Simulation summary

Task: estimate the HSE06 on r2SCAN geometries result for a Zn atom (bonded to 4 O at 1.93 to 2.13 Å) in non-crystalline In-Zn oxide of metal composition In:Zn = 1:2 (pristine, quenched model 5) (remark: such values missed their lab check; a learned potential made the glass).
Answer: quadrupole coupling C_Q of ⁶⁷Zn 25.3 MHz

Task: estimate the LAK on r2SCAN geometries result for a Zn atom (bonded to 4 O; 3.50 Å from the defect) at interstitial H (charge -1; as H on metal; nearest metals Ga at 1.7 Å, Zn at 1.7 Å, Zn at 2.7 Å, Ga at 3.3 Å and Ga at 3.3 Å) in amorphous InGaZnO<sub>4</sub> (remark: such values missed their lab check; a learned potential made the glass; usually not the lowest form at this charge; includes a lasting rearrangement of the glass).
Answer: quadrupole coupling C_Q of ⁶⁷Zn 32.1 MHz

Task: estimate the LAK on r2SCAN geometries result for a Zn atom (bonded to 4 O; 3.33 Å from the defect) at an O vacancy (charge +2; the missing O was bonded to 2 Ga and 1 Zn; nearest metals Ga at 1.9 Å, Zn at 2.2 Å, Zn at 3.3 Å, Zn at 3.5 Å and Zn at 3.5 Å) in non-crystalline Ga-Zn oxide of metal composition Ga:Zn = 1:5 (remark: such values missed their lab check; a learned potential made the glass; includes a lasting rearrangement of the glass).
Answer: quadrupole coupling C_Q of ⁶⁷Zn 11.3 MHz

Q: What does HSE06 on r2SCAN geometries give for a Zn atom (bonded to 4 O; 3.77 Å from the defect) at an O vacancy holding two H (charge 0; as two H on metals; the missing O was bonded to 4 Zn; nearest metals Zn at 1.6 Å, Zn at 1.8 Å, Zn at 2.3 Å, Zn at 2.6 Å and Zn at 3.4 Å) in non-crystalline Ga-Zn oxide of metal composition Ga:Zn = 1:2 (remark: such values missed their lab check; a learned potential made the glass)?
A: The quadrupole coupling C_Q of ⁶⁷Zn is -26.1 MHz.

Task: estimate the HSE06 on r2SCAN geometries result for a Zn atom (bonded to 5 O; 2.33 Å from the defect) at interstitial H (charge +1; as a hydroxyl; nearest metals Zn at 2.2 Å, Zn at 2.3 Å, Zn at 2.5 Å, Zn at 2.8 Å and Zn at 2.9 Å) in non-crystalline In-Zn oxide of metal composition In:Zn = 1:5 (remark: such values missed their lab check; a learned potential made the glass).
Answer: quadrupole coupling C_Q of ⁶⁷Zn 22.2 MHz

Q: What does HSE06 on r2SCAN geometries give for a Zn atom (bonded to 4 O and 1 H; to 4 O without the defect; 1.81 Å from the defect) at two interstitial H from a split H2 (charge 0; as one H on metal and a hydroxyl; the metals nearest to either H are Zn at 1.7 Å, Zn at 1.8 Å, Zn at 2.2 Å, In at 2.6 Å and In at 2.8 Å) in amorphous mixed oxide of indium, gallium and zinc in the atomic proportions 2:1:3 (remark: such values missed their lab check; a learned potential made the glass)?
A: The quadrupole coupling C_Q of ⁶⁷Zn is 4.6 MHz.

Q: What does LAK on r2SCAN geometries give for a Zn atom (bonded to 4 O; 3.86 Å from the defect) at an O vacancy (charge +2; the missing O was bonded to 2 In and 2 Zn; nearest metals Zn at 2.2 Å, In at 2.2 Å, Zn at 2.6 Å, In at 2.6 Å and Ga at 3.3 Å) in amorphous mixed oxide of indium, gallium and zinc in the atomic proportions 5:1:6 (remark: such values missed their lab check; a learned potential made the glass)?
A: The quadrupole coupling C_Q of ⁶⁷Zn is 15.7 MHz.